First-principles data

AMSET (on r²SCAN's bands) predicts that ordered AgGaTe0.5S1.5 (space group #5) has a μ_n in the cell of 328.4 cm2/V·s and a hole mobility in the cell of 31.4 cm2/V·s.
r2SCAN gives SrLi2SiO4 (space group #152) a G of 62 GPa and an E-modulus of 152 GPa.